Calculated properties

- monoclinic hafnium oxide, hydrogen at the oxygen position (H(O)), O_3c site, defect charge +1, N_def = 1×10²⁰ cm⁻³, scattering by carriers omitted, axis convention a < b < c: r2SCAN + T-matrix and Boltzmann transport (remark: this method missed its lab check on dopants that give free carriers; the defect's scattering is probably a little low; the host's anharmonic force constants fit less well than usual) lattice contribution to the thermal conductivity parallel to a at room temperature 12.2 W/(m·K), κ_L along b at room temperature 13.4 W/(m·K), lattice thermal conductivity perpendicular to the ab plane at room temperature 10.4 W/(m·K)
- CF3COOH/monoclinic WO3(001) adsorption system, bare surface, molecular adsorption, coverage 0.92 nm⁻²: ωB97M-V//r2SCAN+rVV10 (remark: not checked against measurements) energy of adsorption, negative when adsorption is favorable -1.21 eV
- electron-induced dipolar dissociation of gaseous LaCl2 into Cl⁻ and LaCl⁺: B2GP-PLYP-D3(BJ)//ωB97X-D3(BJ) (remark: not checked against measurements) minimum energy thermochemically required for the reaction at 0 K 7.44 eV
- OH-terminated amorphous Ta2O5 (4.7 OH nm⁻²), reaction O-H* + Ru(C6H6)(chd) → O-Ru(chd)(C6H6·H)* (Ru(C6H6)(chd) = (benzene)(1,3-cyclohexadiene)ruthenium), 1.27 nm² surface unit cell: optB88-vdW//r2SCAN+rVV10 (remark: r2SCAN+rVV10 missed its lab check on barriers; a lower path may exist; one patch of a glass that a learned potential made; the slab has a lower form) activation energy E_a referenced to the adsorbed state 1.39 eV, transition-state energy referenced to the reactants at infinite separation 0.00 eV
- amorphous indium-gallium oxide (1:1 In:Ga), O atom (bonded to 2 In and 1 Ga; 3.59 Å from the defect) at an O vacancy (charge +2; the missing O was bonded to 2 In and 1 Ga; nearest metals In at 2.1 Å, In at 2.7 Å, Ga at 3.0 Å, Ga at 3.1 Å and Ga at 3.2 Å): DFT (r2SCAN) (remark: not checked against measurements; a learned potential made the glass; includes a lasting rearrangement of the glass; without the cell's charged background, about 0.2 eV higher per unit of positive charge; with the core hole its sign may differ) O 1s binding energy shift without final-state effects, relative to the O average in the defect-free film -0.94 eV, change in the atom's initial-state O 1s binding energy on introducing the defect -0.29 eV
- methylated amorphous SiO2 (a model of SiOCH), with 2.8 Si-CH3 and 1.4 OH per nm², reaction OH* + HexSH → C6H13S* + H2O (HexSH = hexanethiol), 1.45 nm² cell: ωB97M-V//r2SCAN+rVV10 (remark: not checked against measurements; one patch of a glass that a learned potential made; the slab may have a lower form) reaction energy with the products still adsorbed, referenced to the separated reactants -0.09 eV, ΔE_rxn (separated reactants → separated products) 0.24 eV, product desorption energy 0.34 eV
- NiAl(110) (clean surface), surface Al atom (bonded to 6 Ni and 3 Al, and to O of the adsorbate; 0.2 Å above the adsorbate-free surface's top heavy atom; one of 2 alike) beside intact adsorbed Si(OEt)4, adsorbate coverage of 1.08 per nm²: RPBE ΔSCF on r2SCAN+rVV10 geometries (remark: its lab check passed, but had no case like this; partly dissociated, with a bond stretched by over 18%; its calibration, in a metal, may not carry over) Al 2p3/2 XPS peak position on a Fermi-referenced binding-energy scale calibrated with one measured line 72.83 eV
- thermal ALD of RuAl on Al-terminated RuAl(100) from Ru(tmm)(CO)3, then Al(C2H5)3, doses: 10 Pa for 2 s then 100 Pa for 10 s, with 5 s purges, tmm: trimethylenemethane: a mean-field microkinetic model on optB88-vdW//rev-vdW-DF2 (worse than guessing on published processes) (remark: this model missed its lab check; growth from the precursor alone may be false; the model has no sink for the precursor's carbon, so any that stays limits growth; no growth of RuAl, with solid C favoured; that may be false, as this functional puts deposition too far uphill; the co-reactant alone keeps depositing its own metal; not yet steady) net number of Al atoms deposited per unit area per cycle at 200 °C 0.012 atoms/nm², net number of Ru atoms deposited per unit area per cycle at 200 °C 0.00 atoms/nm²
- a-InGaZnO4 cooled at a rate of 3 × 10¹² K/s, O atom (neighbours Ga at 1.90 Å (which has 4 O), In at 2.20 Å (7 O), In at 2.21 Å (6 O), In at 2.57 Å (6 O); 3.27 Å from the defect) at an O vacancy (charge 0; the missing O was bonded to 2 Ga and 1 Zn; nearest metals Ga at 1.4 Å, Zn at 1.4 Å, Ga at 2.1 Å, Zn at 3.5 Å and Zn at 3.6 Å): HSE06 on r2SCAN geometries (remark: such values missed their lab check; a learned potential made the glass) electric quadrupole coupling constant C_Q of the O-17 nucleus 1.50 MHz, asymmetry η_Q of the quadrupole coupling tensor 0.76
- aqueous-phase [MoCl(H2O)5]2+, octahedral quartet, three unpaired electrons: B3LYP-D4/C-PCM with 12 explicit outer waters av. Mo–Cl bond distance 2.425 angstrom, d_avg(Mo–OH₂) 2.155 angstrom, number of solute–outer water hydrogen bonds with the solute as donor 10, n_HB accepted from outer-shell waters 2
- the gas-phase dissociation HfF4 → HfF3 + F: PBE0-D3(BJ)//ωB97X-D3(BJ) (remark: not checked against measurements) bond strength (BDE, 0 K) 6.76 eV
- bare Ge(001)-2×1 surface, reaction C2H2(g) → C2H2* (addition to dangling bonds; one C atom bonds to each site) at the two atoms of one dimer (bare Ge and bare Ge), surface cell area 2.56 nm²: transition-state theory on r2SCAN+rVV10 (remark: this method missed its lab check on barriers) log10 of the number of barrier crossings per second per free site from the gas at 1 Torr, 500 °C 4.7, lg(k/s⁻¹), adsorbed state → TS, at 300 °C 10.4, lg(k/s⁻¹), adsorbed state → TS, at 400 °C 10.6, lg(k/s⁻¹), adsorbed state → TS, at 500 °C 10.8
- gas-phase dissociation PH2(OSiMe3) → PH(OSiMe3) + H: CCSD(T)//ωB97X-D3(BJ) (remark: not checked against measurements) bond strength (BDE, 0 K) 3.25 eV
- gaseous CoF4, name: cobalt tetrafluoride: binary-encounter-Bethe (BEB) theory on Hartree-Fock orbitals with an ωB97M-V threshold (remark: not checked against measurements; Hartree-Fock's electronic state may differ from DFT's) Maxwellian-averaged ionization rate coefficient at an electron temperature of 2 eV 7e-18 m³/s, Maxwellian-averaged ionization rate coefficient at an electron temperature of 3 eV 1.5e-16 m³/s, Maxwellian-averaged ionization rate coefficient at an electron temperature of 5 eV 2.1e-15 m³/s, Maxwellian-averaged ionization rate coefficient at an electron temperature of 10 eV 2e-14 m³/s
- amorphous In-Ga-Zn oxide (In:Ga:Zn = 1:1:4), O atom (bonded to 1 Ga and 2 Zn; to 1 Ga and 3 Zn without the defect; 3.21 Å from the defect) at an O vacancy holding one H (charge -1; as H on metal; the missing O was bonded to 4 Zn; nearest metals Zn at 1.9 Å, Zn at 2.1 Å, Zn at 2.1 Å, Zn at 2.8 Å and Zn at 3.0 Å): DFT (r2SCAN) (remark: not checked against measurements; a learned potential made the glass; it may ionize in a larger cell; metals trap two of the electrons, and in HSE06 such forms are almost never as stable as charge +1; without the cell's charged background, about 0.2 eV higher per unit of positive charge; with the core hole its sign may differ) O 1s binding energy shift without final-state effects, relative to the O average in the defect-free film -0.65 eV, change in the atom's initial-state O 1s binding energy on introducing the defect -0.42 eV
- a-InGaZnO (In:Ga:Zn = 4:2:3), In atom (bonded to 5 O; 3.01 Å from the defect) at interstitial H (charge +1; as a hydroxyl; nearest metals Zn at 2.5 Å, Zn at 2.5 Å, In at 2.5 Å, Ga at 2.8 Å and Ga at 2.8 Å): DFT (r2SCAN) (remark: such values missed their lab check, which had only other elements; a learned potential made the glass) ¹¹⁵In nuclear quadrupole coupling constant (C_Q) 354 MHz, asymmetry η_Q of the quadrupole coupling tensor 0.89
- Si(111), with one OH on each top Si atom, reaction O-H* + HfCl4 → O-HfCl3* + HCl (first ligand exchange), 1.15 nm² cell: r2SCAN+rVV10 ZPE(adsorbed state before reaction) − ZPE(separated reactants) 0.05 eV, zero-point vibrational contribution to the energy of reaction, from isolated reactants to isolated products -0.10 eV
- 4H-silicon carbide, potassium interstitial defect (K(i)), μ_i = μ_i(pure element) for every species: rev-vdW-DF2 with HSE06 band edges (remark: a lower state may be missing; not checked against measurements) ΔH_f (E_F = E_VBM + E_g/2) 11.60 eV, lowest-formation-energy charge state at midgap 1 e
- niobium nitride (NbN) (P-6m2), neutral missing nitrogen atom (v(N)): RPBE on r2SCAN geometries (remark: not checked against measurements) E_form vs. N2 3.73 eV
- bare W(100) surface, recoil ejection of W from the surface, kick along the outward normal to the W atom, which has 9 W-W bonds to the surface and is outermost, 0.80 nm² cell at 0 K: r2SCAN molecular dynamics (remark: not checked against measurements; r2SCAN probably overstates the slab's magnetism; the free atom's calculated spin isn't the real one's) estimated outward kinetic energy E_k retained by the tungsten atom after ejection by a recoil of 8.911 eV 0.35 eV, estimated outward kinetic energy E_k retained by the tungsten atom after ejection by a recoil of 11.26 eV 2.88 eV
- amorphous In-Ga oxide (In:Ga = 2:1), In atom (with a share of the trapped electrons; neighbours O at 2.08, 2.12 and 2.22 Å; nearest metal In at 2.79 Å; 1.71 Å from the defect) at an O vacancy (charge 0; the missing O was bonded to 3 In and 1 Ga; nearest metals In at 1.7 Å, In at 2.0 Å, Ga at 2.2 Å, In at 2.7 Å and Ga at 3.3 Å): LAK on r2SCAN geometries (remark: such values missed their lab check, which had only other elements; a learned potential made the glass; includes a lasting rearrangement of the glass; the sign means little, as η is near 1) ¹¹⁵In nuclear quadrupole coupling constant (C_Q) 305 MHz, asymmetry η_Q of the quadrupole coupling tensor 0.93
- bare Cu2O(111), ordered monolayer of the alcohol C4H10O (R-OH → RO* + H*, R = butyl, H* on a surface anion), 4.84 molecules per nm², 3 per cell: BEEF-vdW on rev-vdW-DF2 geometries (remark: not checked against measurements; a non-stoichiometric surface may be more stable; not every molecule is bonded to the surface; protons moved, so the layer isn't quite the equation's product; includes a rearrangement of the surface) reaction energy per molecule relative to the uncoated surface and gas-phase molecules (negative = favorable) -0.99 eV
- F-covered Mo(110) (3.6 F atoms per nm² on the terrace), etch step *MoF2 + *F → MoF3(g) (the Mo is an adatom, and takes F from the terrace), surface unit cell of 1.12 nm²: transition-state theory on RPBE//r2SCAN+rVV10 (remark: not checked against measurements; the products lie above the transition state) lg(k/s⁻¹) for passage over the barrier at 25 °C -1.0, lg(k/s⁻¹) for passage over the barrier at 250 °C 5.0, lg(k/s⁻¹) for passage over the barrier at 600 °C 8.2
- interstitial N2 molecule in amorphous In-Ga-Zn oxide (In:Ga:Zn = 3:2:1), 0 charge state, N2 molecule, neither N coordinated to a metal cation: DFT (r2SCAN) (remark: a learned potential made the glass) N–N bond distance 1.099 angstrom, ω_max of the defect (harmonic, host fixed) 2334 cm^-1, mean Bader atomic charge Q_B of the specified N atoms -0.06 e